formula, symmetry, theory, energy relative to the composition-weighted average of CdSnAs2 and CdGeAs2 in their I-42d forms [meV/atom]
Cd4SnGe3As8, C2, r²SCAN, 5.244